Compound, Symmetry, System, Functional, Remark, Result
TiSSe, -, "sheet, +1.2% biaxial strain in its plane", GFN1-xTB (tight binding), -, strain energy 1.283 meV/atom; avg. in-plane σ2D (tension > 0) 0.552 N/m
zinc-blende CdS, F-43m, +1% uniaxial strain along [001], Stillinger-Weber (force field), -, "strain energy 0.684 meV/atom; σ (uniaxial, tension positive) 0.884 GPa"
bismuth telluride (Bi8Te9), R-3m, under biaxial strain of -2% in the (0001) plane, GFN1-xTB (tight binding), -, strain energy 3.680 meV/atom; average in-plane stress (σxx + σyy)/2 (tensile > 0) -0.980 GPa
strontium zinc antimonide (SrZn2Sb2), P-3m1, uniaxial strain ε = +3% along [11-20], SevenNet-l3i5 (machine-learned potential), -, "strain energy 3.598 meV/atom; σ (uniaxial, tension positive) 1.358 GPa"
Ga2AlInO6, R3, -2% biaxial strain in the (0001) plane, PET-OMat-S (machine-learned potential), -, strain energy 11.44 meV/atom; average in-plane stress (σxx + σyy)/2 (tensile > 0) -8.854 GPa
ordered Cd0.25Zn0.75S0.5Te0.5, Cmm2, under biaxial strain of +2% in the (010) plane, PET-MAD-S 1.6 (machine-learned potential), -, strain energy 6.317 meV/atom; average in-plane stress (σxx + σyy)/2 (tensile > 0) 1.956 GPa
ordered Si0.5Ge0.25Sn0.25, P-4m2, "uniaxial strain ∥ [001]: -3%, transverse dimensions constant", MACE-MPA-0 (machine-learned potential), -, "strain energy 7.517 meV/atom; σ (uniaxial, tension positive) -3.379 GPa"
HfSSe, R3m, +1% uniaxial strain along [1-100], PET-MAD-S 1.6 (machine-learned potential), -, "strain energy 0.493 meV/atom; σ (uniaxial, tension positive) 0.695 GPa"
KBi2 intermetallic, Fd-3m, under biaxial strain of +1.2% in the (001) plane, r2SCAN, "doubtful: the k-mesh, or the interpolation on it, may be too coarse", strain energy -0.647 meV/atom; average in-plane stress (σxx + σyy)/2 (tensile > 0) 0.012 GPa
Sc4InAlN6, C2/m, +2% uniaxial strain along [001], PBE, -, "strain energy 4.677 meV/atom; σ (uniaxial, tension positive) 6.515 GPa"
Ni4SiGe3, Pm, -1.6% biaxial strain in the (100) plane, PET-OMAD-S (machine-learned potential), -, strain energy 3.139 meV/atom; average in-plane stress (σxx + σyy)/2 (tensile > 0) -2.529 GPa
manganese phosphorus trisulfide, -, "atomically thin sheet, biaxial in-plane strain ε = -0.75%", PET-OMat-S (machine-learned potential), -, strain energy 0.832 meV/atom; avg. in-plane σ2D (tension > 0) -0.574 N/m